Simulation summary

formula & symmetry & case & theory & Te displacement from the ideal lattice site [Å] \\
\hline
4H-silicon carbide & P6$_{3}$mc, hexagonal & Te dopant on a C site (TeC), +2 charged defect on a quasi-cubic C site of the 4H lattice & r2SCAN & 0.10 \\